Computed values

wurtzite gallium nitride, V_N–Mg_Ga pair, charge +1, spin 1/2, about Cs symmetry, nucleus: Ga with 3 N at 1.89 Å, 3.55 Å from the atom with the most spin by PBEsol on HSE06 geometries (remark: this charge is never the stable one) => quadrupole coupling eQVzz/h of ⁶⁹Ga 85.4 MHz, net spin on the atom (in its Voronoi cell) 0.128 electrons